We ran r2SCAN on an In atom (bonded to 5 O at 2.11 to 2.28 Å) in amorphous In-Ga-Zn oxide (In:Ga:Zn = 3:1:2) (defect-free, quenched sample 4) (remark: such values missed their lab check, which had only other elements; a learned potential made the glass) and found that its ¹¹⁵In NQCC (C_Q) is 96 MHz and its asymmetry parameter η of the electric field gradient tensor is 0.22.
We ran r2SCAN ΔSCF on r2SCAN+rVV10 geometries on a C atom (bonded to H, 2 C and La; one of 15 alike) of intact adsorbed LaCp3 on (101) face of alpha-cristobalite SiO₂ carrying 4.9 hydroxyls per square nanometre as single silanols (θ = 0.61 nm⁻²) (remark: not checked against measurements; less sure, as electrons probably drifted into a level that the hole pulls down) and found that its core-level C 1s binding-energy shift (relative to C bonded to H, 2 C and La in gaseous LaCp3) is -0.50 eV and its final-state (screening) part of the C 1s shift (relative to C bonded to H, 2 C and La in gaseous LaCp3) is -0.54 eV.
When a Zn atom (bonded to 4 O; 3.73 Å from the defect) at interstitial H (charge -1; as a hydroxyl; nearest metals In at 2.6 Å, In at 2.6 Å, In at 2.6 Å, In at 2.7 Å and In at 3.4 Å) in amorphous multicomponent oxide with In, Ga and Zn cations in a mole ratio of 10:1:1 is calculated with HSE06 on r2SCAN geometries (remark: such values missed their lab check; a learned potential made the glass; it may ionize in a larger cell; metals trap two of the electrons, and in HSE06 such forms are almost never as stable as charge +1; the sign means little, as η is near 1), the ⁶⁷Zn NMR quadrupolar coupling parameter C_Q is -21.1 MHz.
When the reaction Ru(tmm)(CO)3 → Ru(tmm)(CO)2* + CO* (Ru(tmm)(CO)3 = tricarbonyl(trimethylenemethane)ruthenium) at a full inhibitor layer of acetic acid (bound by AcOH → C2H3O2* + H*; 3.2 per nm²), less one molecule per cell, on bare C54-TiSi2(001) (1.57 nm² cell) is calculated with optB88-vdW//r2SCAN+rVV10 (remark: not checked against measurements; a spectator ligand has slipped on or left its metal; from a constrained structure, not a true saddle; its electronic state is in doubt; the slab has a lower form), the activation barrier relative to the adsorbed state is 0.78 eV.
We ran scalar-relativistic PBE0 on the isolated neutral Na–Mo diatomic system (lowest-energy state found, zero impact parameter, as a function of c.m. collision energy) (remark: not checked against measurements) and found that its distance of closest approach r_0 at E = 1 eV is 2.150 Å, its distance of closest approach r_0 at E = 3 eV is 1.899 Å, its distance of closest approach r_0 at E = 10 eV is 1.565 Å, its distance of closest approach r_0 at E = 30 eV is 1.266 Å, its distance of closest approach r_0 at E = 100 eV is 0.956 Å and its distance of closest approach r_0 at E = 300 eV is 0.700 Å.
We ran r2SCAN on an O atom (bonded to 1 In, 1 Ga and 1 Zn; to 1 In, 1 Ga and 2 Zn without the defect; 3.28 Å from the defect) at an O vacancy (charge +2; the missing O was bonded to 1 In, 1 Ga and 2 Zn; nearest metals Ga at 2.0 Å, Zn at 2.1 Å, Zn at 2.2 Å, In at 2.4 Å and Ga at 3.5 Å) in InGaZnO₄ in the amorphous state (remark: such values missed their lab check; a learned potential made the glass) and found that its ¹⁷O NMR quadrupolar coupling parameter C_Q is 4.20 MHz and its asymmetry parameter η of the electric field gradient tensor is 0.88.
We ran B2GP-PLYP-D3(BJ)//ωB97X-D3(BJ) on gaseous MoCl4(NCMe)⁻ (quartet, anion of: (acetonitrile)tetrachloromolybdenum) (remark: the doublet is spin-contaminated, so the true gap may differ much) and found that its E_el(doublet) − E_el(quartet) is 0.55 eV.
When a Ga atom (with a share of the trapped electrons; neighbours O at 1.83, 1.89 and 1.97 Å; nearest metal Ga at 2.45 Å; 1.73 Å from the defect) at an O vacancy (charge 0; the missing O was bonded to 3 Ga; nearest metals Ga at 1.3 Å, Ga at 1.7 Å, Ga at 3.0 Å, Ga at 3.2 Å and Ga at 3.3 Å) in Ga₂O₃ in the amorphous state is calculated with r2SCAN (remark: such values missed their lab check; a learned potential made the glass; includes a lasting rearrangement of the glass), the ⁷¹Ga QCC (C_Q) is -33.5 MHz and the asymmetry parameter η of the electric field gradient tensor is 0.24.
When an O atom (neighbours In at 2.14 Å (which has 5 O), In at 2.16 Å (5 O), In at 2.18 Å (6 O), In at 2.24 Å (5 O)) in amorphous In2O3 (defect-free, quenched sample 1) is calculated with LAK ΔSCF on r2SCAN geometries (remark: not checked against measurements; a learned potential made the glass), the O 1s core-level shift (CLS) from the mean O binding energy in the pristine film is 0.35 eV.
When Se_Te in free-standing monolayer 2H-MoTe₂ is calculated with HSE06 (remark: not checked against measurements), the E_f^0 referenced to solid selenium and solid tellurium is -0.59 eV.
We ran PW6B95-D3(BJ)//ωB97X-D3(BJ) on the gas-phase abstraction SiHCl3 + CF3 → SiCl3 + CHF3 (remark: the same calculation in ωB97M-V missed its lab check on activation energies) and found that its H(TS) − H(separated reactants) at 298 K on the doublet (S = 1/2) surface is 13.6 kJ/mol.
When the reaction Si-O + HF → Si-F + H-O of one molecule with one Si-O bond in amorphous MgSiO3 (at one 1.61 Å bond picked as typical, with the attacked Si bonded to 4 O, and the leaving O to 2 Si and 1 Mg at angles of 126° and 130° to the bond) is calculated with r2SCAN on r2SCAN+rVV10 geometries (remark: barely checked against measurements; a learned potential made the glass; other bonds change too; probably about 0.2 eV too low, to judge by coupled cluster on molecules; the search is unsure in glasses with a metal; includes the molecule's move from another atom, where it may react more easily; the attacked bond doesn't fully break; a higher saddle may lie on the way), the energy barrier relative to the most stable pre-reaction complex at the bond is 1.48 eV.